Crystal, Symmetry, Functional, Result
Cs3Rb2NpF9, P-3m1, DFT (r2SCAN), absolute local spin moment on Np including SOC 2.44 μB
Mn2Fe2NiIrGa2, P-4m2, DFT (r2SCAN), absolute local spin moment on Mn including SOC 3.33 μB; absolute local spin moment on Ni including SOC 0.55 μB